Computed values

When K2SeSO8 in P1 is calculated with MACE-MPA-0 (machine-learned potential), the VRH shear modulus G is 7.57 GPa, the aggregate Young's modulus Y (VRH) is 19.81 GPa, the frequency of the highest optical mode at Γ in the computed cell is 1169 cm^-1, the ΔE_mix vs. P-1 KSO4 and P-1 KSeO4 is 2.159 meV per atom, the Poisson's ratio (Hill) is 0.308 and the longitudinal sound velocity vl (polycrystalline) is 3.311 km s⁻¹.

When Al6NiRh2Co3 in Immm is calculated with PET-OMat-S (machine-learned potential), the VRH shear modulus G is 71.70 GPa, the aggregate Young's modulus Y (VRH) is 189.0 GPa, the frequency of the highest optical mode at Γ in the computed cell is 373.5 cm^-1, the ΔE_mix vs. Immm Rh5NiAl6 and Immm Co5NiAl6 is 16.39 meV per atom, the Poisson's ratio (Hill) is 0.318 and the longitudinal sound velocity vl (polycrystalline) is 6.311 km s⁻¹.

When Ni5Pt4FeMn3 in Cm is calculated with PET-OMat-S (machine-learned potential) (remark: not the ground state), the VRH shear modulus G is 73.21 GPa, the aggregate Young's modulus Y (VRH) is 191.2 GPa, the frequency of the highest optical mode at Γ in the computed cell is 259.2 cm^-1, the ΔE_mix vs. I4/m Fe4Pt4Ni5 and I4/m Mn4Pt4Ni5 is -1.540 meV per atom, the Poisson's ratio (Hill) is 0.306 and the longitudinal sound velocity vl (polycrystalline) is 4.554 km s⁻¹.

We ran DFT (r2SCAN) on SnAl2Te in I-42d and found that its VRH shear modulus G is 26.43 GPa, its aggregate Young's modulus Y (VRH) is 66.73 GPa, its elastic stiffness coefficient c11 is 70.48 GPa, its elastic stiffness coefficient c12 is 36.19 GPa, its elastic stiffness coefficient c13 is 33.81 GPa and its elastic stiffness coefficient c33 is 72.73 GPa.

We ran PET-OMat-S (machine-learned potential) on Sc3Au2CuZn3 in P-62m (remark: doubtful: it relaxed to a cell whose proportions differ from the given one's by over 8%) and found that its VRH shear modulus G is 36.02 GPa, its aggregate Young's modulus Y (VRH) is 95.63 GPa, its elastic stiffness coefficient c11 is 141.5 GPa, its elastic stiffness coefficient c12 is 71.42 GPa, its elastic stiffness coefficient c13 is 78.08 GPa and its elastic stiffness coefficient c33 is 103.2 GPa.

When NaBC in P-6m2 is calculated with hybrid DFT (HSE06), the VRH shear modulus G is 114.9 GPa, the aggregate Young's modulus Y (VRH) is 272.4 GPa, the elastic stiffness coefficient c11 is 517.3 GPa, the elastic stiffness coefficient c12 is 78.27 GPa, the elastic stiffness coefficient c13 is 1.32 GPa and the elastic stiffness coefficient c33 is 229.6 GPa.

When Co6Pd3PtNi6 in Fmm2 is calculated with EAM (force field), the VRH shear modulus G is 60.18 GPa, the aggregate Young's modulus Y (VRH) is 162.2 GPa, the frequency of the highest optical mode at Γ in the computed cell is 285.1 cm^-1, the ΔE_mix vs. Pmmm Co3Pt2Ni3 and Pmmm Co3Pd2Ni3 is 3.304 meV per atom, the Poisson's ratio (Hill) is 0.348 and the longitudinal sound velocity vl (polycrystalline) is 4.944 km s⁻¹.

When ZnIr5Nb4 in P4/mmm is calculated with MACE-MPA-0 (machine-learned potential), the VRH shear modulus G is 95.50 GPa, the aggregate Young's modulus Y (VRH) is 252.8 GPa, the elastic stiffness coefficient c11 is 396.6 GPa, the elastic stiffness coefficient c12 is 138.8 GPa, the elastic stiffness coefficient c13 is 184.4 GPa and the elastic stiffness coefficient c33 is 343.6 GPa.

We ran Stillinger-Weber (force field) on Zn3Cd2Se2Te3 in Cm and found that its VRH shear modulus G is 25.48 GPa, its aggregate Young's modulus Y (VRH) is 66.30 GPa, its Poisson's ratio (Hill) is 0.301, its longitudinal sound velocity vl (polycrystalline) is 3.967 km s⁻¹, its polycrystalline transverse sound velocity is 2.118 km s⁻¹ and its elastic Debye temperature θD is 231.7 K.

When Ni2Co3Fe3 in Fmmm is calculated with EAM (force field), the VRH shear modulus G is 52.19 GPa, the aggregate Young's modulus Y (VRH) is 140.5 GPa, the Poisson's ratio (Hill) is 0.346, the longitudinal sound velocity vl (polycrystalline) is 5.105 km s⁻¹, the polycrystalline transverse sound velocity is 2.475 km s⁻¹ and the elastic Debye temperature θD is 369.6 K.

We ran PET-OMat-S (machine-learned potential) on In4AuIrSr2 in Amm2 and found that its VRH shear modulus G is 22.36 GPa, its aggregate Young's modulus Y (VRH) is 58.38 GPa, its Poisson's ratio (Hill) is 0.305, its longitudinal sound velocity vl (polycrystalline) is 3.099 km s⁻¹, its polycrystalline transverse sound velocity is 1.641 km s⁻¹ and its elastic Debye temperature θD is 185.3 K.

We ran DFT (r2SCAN) on Ga2AgAsS2 in F222 and found that its VRH shear modulus G is 27.42 GPa, its aggregate Young's modulus Y (VRH) is 72.75 GPa, its Poisson's ratio (Hill) is 0.327, its longitudinal sound velocity vl (polycrystalline) is 4.703 km s⁻¹, its polycrystalline transverse sound velocity is 2.386 km s⁻¹ and its elastic Debye temperature θD is 283.3 K.

We ran MACE-MPA-0 (machine-learned potential) on Sc2Zn3In3 in Pmmm and found that its VRH shear modulus G is 36.66 GPa, its aggregate Young's modulus Y (VRH) is 92.62 GPa and its Poisson's ratio (Hill) is 0.263.

We ran EAM (force field) on Ni3CuTi12 in I4/mmm and found that its VRH shear modulus G is 35.36 GPa, its aggregate Young's modulus Y (VRH) is 96.09 GPa, its frequency of the highest optical mode at Γ in the computed cell is 293.3 cm^-1, its Poisson's ratio (Hill) is 0.359, its longitudinal sound velocity vl (polycrystalline) is 5.520 km s⁻¹ and its polycrystalline transverse sound velocity is 2.590 km s⁻¹.

When Cu3PtAg4 in C2/m is calculated with EAM (force field), the VRH shear modulus G is 42.35 GPa, the aggregate Young's modulus Y (VRH) is 114.9 GPa, the frequency of the highest optical mode at Γ in the computed cell is 226.3 cm^-1, the ΔE_mix vs. R-3m Pt5Cu3 and R-3m Ag5Cu3 is 125.3 meV per atom, the Poisson's ratio (Hill) is 0.357 and the longitudinal sound velocity vl (polycrystalline) is 4.088 km s⁻¹.

We ran EAM (force field) on Mo3Ti4 in C2/m and found that its VRH shear modulus G is 69.28 GPa, its aggregate Young's modulus Y (VRH) is 179.3 GPa, its Poisson's ratio (Hill) is 0.294, its longitudinal sound velocity vl (polycrystalline) is 5.920 km s⁻¹, its polycrystalline transverse sound velocity is 3.195 km s⁻¹ and its elastic Debye temperature θD is 414.9 K.

When SnZnNa2S4 in I-42m is calculated with PET-MAD-S 1.6 (machine-learned potential), the VRH shear modulus G is 9.10 GPa, the aggregate Young's modulus Y (VRH) is 25.43 GPa, the elastic stiffness coefficient c11 is 48.81 GPa, the elastic stiffness coefficient c12 is 42.88 GPa, the elastic stiffness coefficient c13 is 29.58 GPa and the elastic stiffness coefficient c33 is 68.40 GPa.

When GaPtCoTi in I-4m2 is calculated with PET-OMat-S (machine-learned potential), the VRH shear modulus G is 63.06 GPa, the aggregate Young's modulus Y (VRH) is 169.5 GPa, the elastic stiffness coefficient c11 is 217.7 GPa, the elastic stiffness coefficient c12 is 175.1 GPa, the elastic stiffness coefficient c13 is 139.8 GPa and the elastic stiffness coefficient c33 is 285.9 GPa.

We ran MACE-MPA-0+D3(BJ) (machine-learned potential) on Ga3AlGe2O10 in Cm and found that its VRH shear modulus G is 78.16 GPa, its aggregate Young's modulus Y (VRH) is 205.1 GPa, its frequency of the highest optical mode at Γ in the computed cell is 835.0 cm^-1, its ΔE_mix vs. Cmcm Ga2GeO5 and Cmcm Al2GeO5 is 4.941 meV per atom, its Poisson's ratio (Hill) is 0.312 and its longitudinal sound velocity vl (polycrystalline) is 7.366 km s⁻¹.

When CsHO in Cmc21 is calculated with hybrid DFT (HSE06), the VRH shear modulus G is 7.25 GPa, the aggregate Young's modulus Y (VRH) is 18.38 GPa, the Poisson's ratio (Hill) is 0.267, the longitudinal sound velocity vl (polycrystalline) is 2.308 km s⁻¹, the polycrystalline transverse sound velocity is 1.300 km s⁻¹ and the elastic Debye temperature θD is 160.4 K.

When W4VTa3 in P4/mmm is calculated with PET-OMAD-S (machine-learned potential), the VRH shear modulus G is 61.85 GPa, the aggregate Young's modulus Y (VRH) is 170.6 GPa, the elastic stiffness coefficient c11 is 329.3 GPa, the elastic stiffness coefficient c12 is 188.4 GPa, the elastic stiffness coefficient c13 is 186.8 GPa and the elastic stiffness coefficient c33 is 327.8 GPa.

We ran SevenNet-l3i5 (machine-learned potential) on Cd2STe in I-42d and found that its VRH shear modulus G is 13.69 GPa, its aggregate Young's modulus Y (VRH) is 37.15 GPa, its elastic stiffness coefficient c11 is 54.63 GPa, its elastic stiffness coefficient c12 is 38.20 GPa, its elastic stiffness coefficient c13 is 37.79 GPa and its elastic stiffness coefficient c33 is 53.69 GPa.

When Co16RuFe3Zr4 in P-43m is calculated with MACE-MPA-0 (machine-learned potential), the VRH shear modulus G is 66.27 GPa, the aggregate Young's modulus Y (VRH) is 177.7 GPa, the frequency of the highest optical mode at Γ in the computed cell is 319.9 cm^-1, the ΔE_mix vs. F-43m ZrFeCo4 and F-43m ZrRuCo4 is 5.526 meV per atom, the Poisson's ratio (Hill) is 0.341 and the longitudinal sound velocity vl (polycrystalline) is 5.713 km s⁻¹.

When Mg2SiGeO6 in Cm is calculated with DFT-PBEsol, the VRH shear modulus G is 42.05 GPa, the aggregate Young's modulus Y (VRH) is 107.5 GPa, the frequency of the highest optical mode at Γ in the computed cell is 968.9 cm^-1, the Poisson's ratio (Hill) is 0.278, the longitudinal sound velocity vl (polycrystalline) is 6.006 km s⁻¹ and the polycrystalline transverse sound velocity is 3.329 km s⁻¹.